Calculations on ordered Zr0.125Ti0.875Se in Cm with PBEsol yield a density of states within about 0.4 eV of the Fermi energy of 0.597 states/eV per atom.